First-principles data

With r²SCAN+rVV10, we obtain for P63/mmc InSe(0001) on P-3m1 SrMg2Bi2(0001) a work of separation W$_{sep}$ of 0.339 J/m2, a minimum interfacial distance of 2.99 Å and an interface dipole potential of 0.473 eV.
With r²SCAN+rVV10, we obtain for NiSi(111) on a TiB(001) substrate a work of separation W$_{sep}$ of 4.35 J/m2, a minimum interfacial distance of 1.86 Å and a CPD of 0.916 eV.